Computed values

Q: What does BLYP give for ScInS2 (R3m) (-2.4% biaxial strain in the (0001) plane)?
A: The volume is 23.9 Å³/atom.

Task: estimate the LC-ωPBE+SOC result for In2O3 (P63/mmc, hexagonal) (at 2 GPa).
Answer: lowest optical phonon at the zone centre (negative if imaginary) 71.31 cm⁻¹

Task: estimate the GGA-PBEsol result for CdO (F-43m).
Answer: mean lattice thermal conductivity at 300 K 15.60 W/(m K) and mean lattice thermal conductivity at 300 K with a single isotope of each element 16.20 W/(m K)

Q: What does r2SCAN+SOC give for Sc2TiN3 (P-3m1, trigonal) (cell parameters taken from Sc2HfN3)?
A: The density of states within about 0.2 eV of the Fermi level is 0.255 states/eV per atom.

Q: What does HSE give for CaNi2P2 (I4/mmm, tetragonal)?
A: The density of states within about 0.2 eV of the Fermi level is 0.306 states/eV per atom.

Q: What does vdW-DF2 give for BaCaMo2O8 (I-4, tetragonal)?
A: The bulk modulus is 65 GPa.

Task: estimate the GLLB-SC result for half-Heusler TiPtGe (+1.6% biaxial strain in (001), no Poisson relaxation).
Answer: calculated band gap 1.35 eV

Q: What does DFT-LDA give for ZnCd2HgS3Se (Pm, monoclinic)?
A: The volume is 23.7 Å³/atom.